DFT results

Task: estimate the optB88-vdW result for a (010)-oriented film of IrLa2MgO6 (about 8 Å thick).
Answer: magnetic moment 0.10 μB per atom

Q: What does PBEsol give for VTaO4 [P21/c]?
A: The magnetic moment is 0.33 μB per atom.